- OF$_{2}$ (Aea2): r2SCAN+rVV10 energy of the self-trapped hole level above the valence band maximum 0.46 eV, self-trapped hole (STH) binding energy 0.133 eV
- cubic BaZrO$_{3}$ (Pm$\bar{3}$m): DFT-r2SCAN energy of the self-trapped hole level above the valence band maximum 1.35 eV, self-trapped hole (STH) binding energy 0.35 eV, O-centered hole polaron level depth 1.35 eV
- monoclinic HfF$_{4}$: DFT-r2SCAN energy of the self-trapped hole level above the valence band maximum 4.37 eV, self-trapped hole (STH) binding energy 1.733 eV
- olivine-type Ca$_{2}$GeO$_{4}$: DFT-r2SCAN energy of the self-trapped hole level above the valence band maximum 2.05 eV, self-trapped hole (STH) binding energy 0.78 eV
- Mg$_{3}$Se$_{2}$S (Cc): DFT-r2SCAN energy of the self-trapped hole level above the valence band maximum 0.63 eV, self-trapped hole (STH) binding energy 0.18 eV
- wolframite InTaO$_{4}$ (P2/c): DFT-r2SCAN energy of the self-trapped hole level above the valence band maximum 1.86 eV, self-trapped hole (STH) binding energy 0.596 eV
- Ho$_{3}$Al$_{5}$O$_{12}$ (Ia$\bar{3}$d): DFT-r2SCAN energy of the self-trapped hole level above the valence band maximum 2.04 eV, self-trapped hole (STH) binding energy 0.664 eV
- K$_{2}$Si$_{4}$O$_{9}$ (P$\bar{1}$): DFT-r2SCAN energy of the self-trapped hole level above the valence band maximum 2.84 eV, self-trapped hole (STH) binding energy 1.32 eV
- Mg$_{3}$WN$_{4}$ (Pmn2$_{1}$): DFT-r2SCAN energy of the self-trapped hole level above the valence band maximum 0.46 eV, self-trapped hole (STH) binding energy 0.12 eV
- γ-Y$_{2}$Si$_{2}$O$_{7}$: DFT-r2SCAN energy of the self-trapped hole level above the valence band maximum 2.15 eV, self-trapped hole (STH) binding energy 0.797 eV
- Sm$_{11}$Y$_{5}$O$_{24}$ (P1): DFT-r2SCAN energy of the self-trapped hole level above the valence band maximum 1.71 eV, self-trapped hole (STH) binding energy 0.574 eV
- CsDy(C$_{2}$O$_{4}$)(SO$_{4}$)·H$_{2}$O (P2$_{1}$/c): DFT-r2SCAN energy of the self-trapped hole level above the valence band maximum 3.24 eV, self-trapped hole (STH) binding energy 1.10 eV
- Cd3SiO5 (P4/nmm): DFT-r2SCAN energy of the self-trapped hole level above the valence band maximum 1.26 eV, self-trapped hole (STH) binding energy 0.40 eV, O-centered hole polaron level depth 1.26 eV
- La$_{2}$O$_{2}$(O$_{2}$) (C2/m): DFT-r2SCAN energy of the self-trapped hole level above the valence band maximum 2.10 eV, self-trapped hole (STH) binding energy 0.96 eV
- elpasolite Cs$_{2}$NaScBr$_{6}$ (Fm$\bar{3}$m): r2SCAN+rVV10 energy of the self-trapped hole level above the valence band maximum 1.96 eV, self-trapped hole (STH) binding energy 0.586 eV
- BaGe(AsO$_{4}$)$_{2}$ (C2/m): DFT-r2SCAN energy of the self-trapped hole level above the valence band maximum 2.16 eV, self-trapped hole (STH) binding energy 0.794 eV
- Sr$_{3}$Ga$_{2}$O$_{6}$ (I4/mmm): DFT-r2SCAN energy of the self-trapped hole level above the valence band maximum 0.82 eV, self-trapped hole (STH) binding energy 0.241 eV
- K$_{2}$MoO$_{4}$ (C2/m): DFT-r2SCAN energy of the self-trapped hole level above the valence band maximum 2.32 eV, self-trapped hole (STH) binding energy 0.72 eV, O-centered hole polaron level depth 2.32 eV
- Ce$_{3}$Th$_{4}$O$_{14}$ (C2/m): DFT-r2SCAN energy of the self-trapped hole level above the valence band maximum 0.85 eV, self-trapped hole (STH) binding energy 0.186 eV
- Ag3CuCl4 (Pmn21): DFT-r2SCAN energy of the self-trapped hole level above the valence band maximum 0.58 eV, self-trapped hole (STH) binding energy 0.22 eV
- Ba(BrO$_{3}$)$_{2}$ (C2/c): DFT-r2SCAN energy of the self-trapped hole level above the valence band maximum 2.53 eV, self-trapped hole (STH) binding energy 0.87 eV, O-centered hole polaron level depth 2.53 eV
- CBrF3 (Cmc21): r2SCAN+rVV10 energy of the self-trapped hole level above the valence band maximum 1.54 eV, self-trapped hole (STH) binding energy 0.49 eV, activation energy for hole hopping 0.05 eV
- PbNd2Si2S8 (Cc): DFT-r2SCAN energy of the self-trapped hole level above the valence band maximum 1.16 eV, self-trapped hole (STH) binding energy 0.30 eV
- kotoite-type Mg$_{3}$(BO$_{3}$)$_{2}$: DFT-r2SCAN energy of the self-trapped hole level above the valence band maximum 2.35 eV, self-trapped hole (STH) binding energy 0.85 eV
- Sr2SiS4 (P21/m): r2SCAN+rVV10 energy of the self-trapped hole level above the valence band maximum 1.83 eV, self-trapped hole (STH) binding energy 0.559 eV
- K2NiF4-type Sr$_{2}$TiO$_{4}$: DFT-r2SCAN energy of the self-trapped hole level above the valence band maximum 1.59 eV, self-trapped hole (STH) binding energy 0.525 eV
- Ruddlesden-Popper Ba2ZrO4 (I4/mmm): r2SCAN+rVV10 energy of the self-trapped hole level above the valence band maximum 1.54 eV, self-trapped hole (STH) binding energy 0.469 eV
- Hf$_{7}$ZrO$_{16}$ (P$\bar{1}$): DFT-r2SCAN energy of the self-trapped hole level above the valence band maximum 1.36 eV, self-trapped hole (STH) binding energy 0.40 eV
- SrGa$_{2}$Ge$_{2}$O$_{8}$ (P2$_{1}$/c): DFT-r2SCAN energy of the self-trapped hole level above the valence band maximum 2.20 eV, self-trapped hole (STH) binding energy 0.896 eV
- YAlGeO5 (Pbam): DFT-r2SCAN energy of the self-trapped hole level above the valence band maximum 2.37 eV, self-trapped hole (STH) binding energy 1.03 eV
- PN$_{5}$S$_{3}$F$_{2}$ (R3m): r2SCAN+rVV10 energy of the self-trapped hole level above the valence band maximum 1.06 eV, self-trapped hole (STH) binding energy 0.361 eV
- Na$_{2}$O$_{2}$·8H$_{2}$O (C2/c): r2SCAN+rVV10 energy of the self-trapped hole level above the valence band maximum 3.40 eV, self-trapped hole (STH) binding energy 1.666 eV